DFT results

Q: What does MACE-MPA-0 (machine-learned potential) give for CuNi4GaSe8 (F-43m)?
A: The energy of formation is -0.31 eV/atom.

Q: What does PET-MAD-S 1.6 (machine-learned potential) give for HfC (R3m)?
A: The energy of formation is -0.53 eV/atom.
In the lab, HfC (cubic, Fm-3m) shows a formation enthalpy of -225.9 kJ/mol (298 K).

Q: What does r2SCAN+rVV10 give for Al2S2Se (P-3m1) (remark: doubtful: it includes the strain energy of another functional's geometry)?
A: The energy of formation is -1.00 eV/atom.

Task: estimate the optB88-vdW result for Pt3TaS6Se2 (P2/m) (remark: doubtful: it includes the strain energy of another functional's geometry).
Answer: energy of formation -0.61 eV/atom

Q: What does PBEsol give for La2CuO4 (Cmce) (remark: doubtful: it includes the strain energy of another functional's geometry)?
A: The energy of formation is -2.65 eV/atom.

Task: estimate the r2SCAN result for InAl3N4 (Pm-3m).
Answer: energy of formation -0.78 eV/atom

Q: What does PBEsol give for w-InN?
A: The energy of formation is -0.02 eV/atom.
Experiment gives InN (P63mc) a formation enthalpy of -4.2 kcal/mol (298 K).

Q: What does MACE-MPA-0 (machine-learned potential) give for MnCrB8 (C2/m)?
A: The energy of formation is -0.29 eV/atom.

Q: What does PBE give for GeSi3 (P3m1)?
A: The energy of formation is 0.03 eV/atom.

Q: What does PBE give for Hf2NbCN2 (Immm) (remark: doubtful: it includes the strain energy of another functional's geometry)?
A: The energy of formation is -1.33 eV/atom.

Q: What does PBE give for Ti2HfN3 (P2_1/m)?
A: The energy of formation is -1.73 eV/atom.

Q: What does SevenNet-l3i5+D3(BJ) (machine-learned potential) give for SnCdO2 (Pmm2)?
A: The energy of formation is -1.06 eV/atom.

Task: estimate the PBEsol result for NaK3Cs2O2Te (P-4m2).
Answer: energy of formation -1.02 eV/atom

Task: estimate the PW91 result for Li2TaNbP2Cl2 (P-6m2) (remark: doubtful: it includes the strain energy of another functional's geometry).
Answer: energy of formation -0.63 eV/atom

Q: What does AM05 give for SnMn3 (P6_3/mmc) (ferromagnetic order)?
A: The energy of formation is 0.11 eV/atom.

Task: estimate the r2SCAN result for In4GeO8 (C2/m) (remark: doubtful: it includes the strain energy of another functional's geometry).
Answer: energy of formation -1.74 eV/atom

Task: estimate the PET-OMAD-S (machine-learned potential) result for Li4Br3Cl (Pm-3m).
Answer: energy of formation -1.70 eV/atom

Task: estimate the r2SCAN result for SiGe (P3m1).
Answer: energy of formation 0.02 eV/atom

Task: estimate the LDA result for PtIrNiAl (R3m) (remark: doubtful: it includes the strain energy of another functional's geometry).
Answer: energy of formation -0.22 eV/atom

Task: estimate the LDA result for SnCu2Ag (Pmm2) (remark: doubtful: it includes the strain energy of another functional's geometry).
Answer: energy of formation 0.06 eV/atom

Task: estimate the PBE result for Pb6S5Se (P-6m2) (remark: doubtful: it includes the strain energy of another functional's geometry).
Answer: energy of formation -0.52 eV/atom

Task: estimate the PBE result for Mg3Pb3S2Se4 (P4mm).
Answer: energy of formation -0.83 eV/atom

Task: estimate the PET-OMat-S (machine-learned potential) result for AuInSn (Cm).
Answer: energy of formation -0.20 eV/atom

Q: What does WC give for Pt4Cu3CaO12 (Im-3) (remark: doubtful: it includes the strain energy of another functional's geometry)?
A: The energy of formation is -0.86 eV/atom.